[r2SCAN+rVV10] Ni₉PdHf₂ [P4/mmm], V_Pd⁰, 48-atom cell, from the pure elements (remark: doubtful: it includes the strain energy of another functional's geometry): formation energy E_f = 1.6 eV
[HSE06+D3(BJ)] TaW3SSe7 [Cm]: density of states within about 0.4 eV of the Fermi energy = 0.187 states/eV per atom